r2SCAN run on InGaZnO4 (amorphous), O atom (bonded to 2 Ga and 2 Zn; 3.88 Å from the defect) at an O vacancy holding two H (charge 0; as two H on metals; the missing O was bonded to 3 In and 1 Ga; nearest metals Ga at 1.7 Å, In at 2.1 Å, In at 2.3 Å, In at 2.6 Å and Zn at 3.4 Å) (remark: such values missed their lab check; a learned potential made the glass; the sign means little, as η is near 1) finished: ¹⁷O NMR quadrupolar coupling parameter C_Q = -2.89 MHz, asymmetry parameter of the nuclear quadrupole interaction = 0.98